Simulation summary

Task: estimate the HSE06 result for the alpha-Zn2V2O7 (001) surface (C2/c) (outermost layer Zn, subsurface O, from the bulk band edges).
Answer: IP 7.85 eV